Simulation summary

We ran DFT (PBEsol) on ordered Al₀.₅Ga₀.₅Sb₀.₂₅As₀.₇₅ (#156) (2 + 2 superlattice) and found that its formation energy per atom is -0.3 eV atom⁻¹.
We ran DFT-LDA on an ultrathin sheet of PtSSe (remark: doubtful: it includes the strain energy of another functional's geometry) and found that its formation energy per atom is -0.4 eV atom⁻¹.